Simulation summary

Calculations on tetragonal Au1 P1 Pt5 (P4/mmm) with DFT-PBEsol yield a bulk modulus of 247 GPa. Calculations on CsGeSbI6 (P312) with DFT-PBEsol yield a bulk modulus of 10 GPa. Calculations on monoclinic Fe4 Nb1 Ta4 V3 (P2/m) with DFT-PBEsol yield a bulk modulus of 240 GPa. Calculations on Sr4Sb2S (I4/mmm) with DFT-PBEsol yield a bulk modulus of 36 GPa. With MACE-MPA-0 (machine-learned potential), we obtain for tetragonal Au4 Mg3 Ta1 (P4/mmm) a bulk modulus of 98 GPa. Calculations on cubic Au1 Rh7 (Fm-3m) with HSE12 yield a bulk modulus of 270 GPa. Calculations on SrBiFeZrO6 (R3) with DFT-r2SCAN (remark: not the ground state) yield a bulk modulus of 127 GPa. With DFT-HSE06, we obtain for tetragonal La3 Rh1 Te2 (I4/mmm) a bulk modulus of 54 GPa. With DFT-r2SCAN, we obtain for tetragonal Pd4 Ti3 (I4/mmm) (remark: doubtful: the cell is unstable against strain in DFT) a bulk modulus of 162 GPa. Calculations on tetragonal Ir1 Sr2 (I4/mcm) with PET-OMAD-S (machine-learned potential) yield a bulk modulus of 44 GPa. Calculations on orthorhombic Au4 Ga1 Ni1 (Cmmm) with DFT-r2SCAN yield a bulk modulus of 152 GPa. Calculations on cubic Ba2 Hg1 Mo1 O6 (Fm-3m) with DFT (LDA) yield a bulk modulus of 142 GPa. With MACE-MPA-0+D3(BJ) (machine-learned potential), we obtain for trigonal La1 Si1 Te3 (P-31m) a bulk modulus of 19 GPa. With PET-OMAD-S (machine-learned potential), we obtain for TiTaAl (P63/mmc) a bulk modulus of 136 GPa. With PET-OMat-S (machine-learned potential), we obtain for monoclinic Ni1 Pd1 Sn2 (P21/m) a bulk modulus of 98 GPa. Calculations on MgPtPd2 (P4/mmm) with DFT-PBEsol yield a bulk modulus of 171 GPa. Calculations on rhombohedral Cd1 In1 Sb1 Se1 (R3m) with DFT-PBEsol yield a bulk modulus of 46 GPa. Calculations on monoclinic Ca1 P4 Ti1 Y2 (P2/m) with MACE-MPA-0 (machine-learned potential) yield a bulk modulus of 81 GPa. With DFT-r2SCAN, we obtain for NbCo2Al3 (P4/mmm) a bulk modulus of 179 GPa. With DFT-r2SCAN, we obtain for tetragonal Gd1 Ni1 O2 (P4/mmm) a bulk modulus of 171 GPa. With SevenNet-0 (machine-learned potential), we obtain for triclinic As6 Cd1 Sb2 Si4 Zn3 (P1) a bulk modulus of 57 GPa. Calculations on MoPdPt (Cmmm) with EAM (force field) yield a bulk modulus of 177 GPa. With PET-OMAD-S (machine-learned potential), we obtain for cubic Ag1 Zn5 (F-43m) a bulk modulus of 92 GPa. With MACE-MPA-0 (machine-learned potential), we obtain for monoclinic Cu1 Ni3 Sn3 (Cm) a bulk modulus of 95 GPa. With DFT (LDA), we obtain for BaS (P63/mmc) a bulk modulus of 49 GPa. When BaS (Fm-3m) is measured, the bulk modulus is 55.1 GPa (diamond-anvil powder XRD). With DFT-r2SCAN, we obtain for trigonal Hf3 N6 V1 Zr2 (P3m1) a bulk modulus of 270 GPa. With PET-OMat-S (machine-learned potential), we obtain for tetragonal Cu6 Ni1 Rh1 (P4/mmm) a bulk modulus of 163 GPa. Calculations on tetragonal Cu1 Ir1 (I41/amd) with DFT-PBEsol yield a bulk modulus of 271 GPa. With DFT-PBEsol, we obtain for HfAgSi2 (P4/nmm) a bulk modulus of 136 GPa. Calculations on orthorhombic Al7 Co1 Ti2 W2 (Imm2) with SevenNet-l3i5 (machine-learned potential) yield a bulk modulus of 149 GPa. Calculations on tetragonal Al1 Mg3 Sc4 (P4/mmm) with SevenNet-0 (machine-learned potential) yield a bulk modulus of 56 GPa. With DFT-r2SCAN, we obtain for hexagonal As1 Bi2 Hf6 (P-62m) a bulk modulus of 117 GPa.